Calculated properties

## cubic Mg2RuAl (F-43m)
r²SCAN results
crystallographic density Dx: 4.66 g/cm3
formation energy ΔEcp relative to the most competing phases: 190 meV per atom
cohesive energy per atom: 3.50 eV per atom
DOS at EF: 0.45 per eV per atom

## tetragonal HfF4 (P42/m)
r²SCAN results
crystallographic density Dx: 7.11 g/cm3
formation energy ΔEcp relative to the most competing phases: -404 meV per atom
cohesive energy per atom: 6.05 eV per atom
experimental value: HfF4 (C2/c): cohesive energy 5.97 eV per atom (heats of formation); HfF4 (monoclinic, C2/c): density 7.13 g/cm³

## trigonal LaSnSbO6 (P312)
r²SCAN results
crystallographic density Dx: 6.13 g/cm3
formation energy ΔEcp relative to the most competing phases: -8 meV per atom
cohesive energy per atom: 5.33 eV per atom

## CuNi3O4 (I4/mmm)
r²SCAN+U results
crystallographic density Dx: 6.87 g/cm3
formation energy ΔEcp relative to the most competing phases: 64 meV per atom
DOS at EF: 0.30 per eV per atom